At the revTPSS level, fct PtFe (remark: doubtful: it includes the strain energy of another functional's geometry) shows an energy relative to the CsCl-type phase of -180.2 meV per atom.
According to SCAN, orthorhombic B3P2As (Imm2, #44) has a reciprocal of the direction-averaged inverse hole effective mass of 0.274 mₑ.
According to rev-vdW-DF2, monoclinic In6Se5S (Cm, #8) has a ΔEf of -0.5 eV/atom.
At the AM05 level, an ultrathin sheet of ordered Hf0.5Ti0.5SSe (remark: doubtful: it includes the strain energy of another functional's geometry) shows a ΔEf of -1.4 eV/atom.